Computed values

## orthorhombic N5Sb3 (space group Cmcm, orthorhombic)
SevenNet-l3i5 (machine-learned potential) results
shear modulus (Hill average): 67.96 GPa
Young's modulus (Hill average): 177.2 GPa
Poisson's ratio (Hill average): 0.304
longitudinal speed of sound in a polycrystal: 6.136 km/s
transverse speed of sound in a polycrystal: 3.256 km/s
elastic Debye temperature: 448.5 K

## cubic CaMoO3 (space group Pm-3m, cubic), under 20 GPa pressure
PBE+SOC results
density of states within about 0.2 eV of the Fermi level: 0.324 states/eV per atom

## monoclinic CdMnO2 (space group C2/m, monoclinic)
PBE results
volume: 12 Å³/atom

## hexagonal Hf3Sc (space group P6_3/mmc, hexagonal), uniaxial [0001] strain of +0.8%
PBE results
mean transverse strain: -0.194 %